First-principles data

DFT (r2SCAN) predicts that LuCo3O6 (space group C2/m) has a D_calc of 7.10 g/cc, an E_hull (compound itself excluded from the hull) of 14 meV per atom and an E_coh of 5.50 eV atom⁻¹.
DFT (r2SCAN) predicts that BiTlCs2H2 (space group Imm2) has a D_calc of 5.78 g/cc, an E_hull (compound itself excluded from the hull) of 47 meV per atom and an E_coh of 1.98 eV atom⁻¹.
DFT (r2SCAN) gives BaBC4N4 (space group C2/m) a D_calc of 2.46 g/cc, an E_hull (compound itself excluded from the hull) of 540 meV per atom and an E_coh of 5.90 eV atom⁻¹.
r2SCAN+rVV10 gives CuTlSe (space group P4/nmm) a D_calc of 8.61 g/cc, an E_hull (compound itself excluded from the hull) of 26 meV per atom and an E_coh of 3.35 eV atom⁻¹.
r2SCAN+rVV10 gives Ti2Pb3O7 (space group Pmmn) a D_calc of 8.05 g/cc, an E_hull (compound itself excluded from the hull) of 26 meV per atom and an E_coh of 5.61 eV atom⁻¹.
rev-vdW-DF2 predicts that SnHg3F6 (space group P-1) has a D_calc of 6.97 g/cc and an E_hull (compound itself excluded from the hull) of 0 meV per atom.
DFT (r2SCAN) predicts that MgPtPb (space group F-43m) has a D_calc of 10.61 g/cc, an E_hull (compound itself excluded from the hull) of 80 meV per atom, an E_coh of 3.93 eV atom⁻¹ and a DOS at the Fermi level of 0.42 per eV per atom.
DFT (r2SCAN) predicts that Ga2AgLiS4 (space group I-4) has a D_calc of 3.82 g/cc, an E_hull (compound itself excluded from the hull) of -1 meV per atom and an E_coh of 3.66 eV atom⁻¹.
vdW-DF-cx predicts that InNa2Br3 (space group Immm) has a D_calc of 3.71 g/cc and an E_hull (compound itself excluded from the hull) of 38 meV per atom.
r2SCAN+rVV10 gives K4Hf3Se14 (space group C2/c) a D_calc of 4.93 g/cc and an E_coh of 4.06 eV atom⁻¹.
DFT (r2SCAN) predicts that CuZrSiAs (space group P4/nmm) has a D_calc of 6.62 g/cc, an E_hull (compound itself excluded from the hull) of 14 meV per atom, an E_coh of 4.96 eV atom⁻¹ and a DOS at the Fermi level of 0.15 per eV per atom.
DFT (r2SCAN) gives AlLiSiS4 (space group I-4) a D_calc of 2.18 g/cc and an E_coh of 4.21 eV atom⁻¹.
DFT (r2SCAN) predicts that BeNbScSi (space group Amm2) has a D_calc of 4.65 g/cc, an E_hull (compound itself excluded from the hull) of 133 meV per atom, an E_coh of 5.22 eV atom⁻¹ and a DOS at the Fermi level of 0.52 per eV per atom.
DFT (r2SCAN) predicts that YPtIn2 (space group Cmcm) has a D_calc of 9.70 g/cc, an E_hull (compound itself excluded from the hull) of -5 meV per atom, an E_coh of 4.54 eV atom⁻¹ and a DOS at the Fermi level of 0.36 per eV per atom.
vdW-DF3-opt2 gives Ta2Se (space group P4/nmm) a D_calc of 12.98 g/cc, an E_hull (compound itself excluded from the hull) of -9 meV per atom and a DOS at the Fermi level of 0.67 per eV per atom.
r2SCAN+rVV10 gives dibismuth tetroxide (BiO2) (space group C2/c) a D_calc of 9.54 g/cc, an E_hull (compound itself excluded from the hull) of -13 meV per atom and an E_coh of 3.92 eV atom⁻¹.
Experimentally, SnF2 (C2/c) has a cohesive energy of 3.81 eV per atom (heats of formation). Experimentally, SnF2 (monoclinic, C2/c) has a density of 4.85 g/cm³. r2SCAN+rVV10 predicts that β-tin difluoride has a D_calc of 5.10 g/cc, an E_hull (compound itself excluded from the hull) of 8 meV per atom and an E_coh of 4.18 eV atom⁻¹.
DFT (r2SCAN) gives Hg2CaGe2 (space group I4/mmm) a D_calc of 8.23 g/cc, an E_hull (compound itself excluded from the hull) of 173 meV per atom, an E_coh of 2.32 eV atom⁻¹ and a DOS at the Fermi level of 0.15 per eV per atom.
DFT (PBEsol) gives NaZnP (space group P4/nmm) a D_calc of 3.60 g/cc.
DFT (r2SCAN) predicts that GaMoGe (space group Fdd2) has a D_calc of 8.76 g/cc, an E_hull (compound itself excluded from the hull) of 31 meV per atom, an E_coh of 4.25 eV atom⁻¹ and a DOS at the Fermi level of 0.59 per eV per atom.
DFT (r2SCAN) gives YPtAs (space group F-43m) a D_calc of 9.28 g/cc, an E_hull (compound itself excluded from the hull) of 363 meV per atom, an E_coh of 5.24 eV atom⁻¹ and a DOS at the Fermi level of 0.04 per eV per atom.
r2SCAN+rVV10 gives LiCu5Be(BF4)F12 (space group P1) a D_calc of 4.16 g/cc and an E_hull (compound itself excluded from the hull) of 41 meV per atom.
DFT (PBE) predicts that SrPd2Si2 (space group I4/mmm) has a D_calc of 6.29 g/cc, an E_hull (compound itself excluded from the hull) of -53 meV per atom, an E_coh of 4.37 eV atom⁻¹ and a DOS at the Fermi level of 0.59 per eV per atom.
r2SCAN+rVV10 predicts that CaAl2P2 (space group R-3m) has a D_calc of 2.45 g/cc, an E_hull (compound itself excluded from the hull) of 30 meV per atom and an E_coh of 4.25 eV atom⁻¹.
DFT (r2SCAN) gives ZrICl (space group C2/m) a D_calc of 4.93 g/cc, an E_hull (compound itself excluded from the hull) of 23 meV per atom and an E_coh of 4.23 eV atom⁻¹.
r2SCAN+rVV10 predicts that BaOHF (space group Imm2) has a D_calc of 4.52 g/cc, an E_hull (compound itself excluded from the hull) of 57 meV per atom and an E_coh of 4.84 eV atom⁻¹.
rev-vdW-DF2 predicts that AlNaCs2P2 (space group Ibam) has a D_calc of 3.66 g/cc and an E_hull (compound itself excluded from the hull) of -78 meV per atom.
DFT (LDA) predicts that Sn3Cd3Lu2 (space group R-3m) has a D_calc of 9.93 g/cc and a DOS at the Fermi level of 0.43 per eV per atom.
DFT (PBEsol) gives HgTi (space group P4/nmm) a D_calc of 11.20 g/cc and a DOS at the Fermi level of 0.76 per eV per atom.
r2SCAN+U gives CoNaCs2F6 (space group P-3m1) a D_calc of 4.06 g/cc.
r2SCAN+D4 predicts that N2O4Cl2F4 (space group P1) has a D_calc of 2.06 g/cc and an E_hull (compound itself excluded from the hull) of 27 meV per atom.
r2SCAN+rVV10 gives BiAg2Tl3Te4 (space group C2/m) a D_calc of 8.26 g/cc, an E_hull (compound itself excluded from the hull) of 20 meV per atom and an E_coh of 2.86 eV atom⁻¹.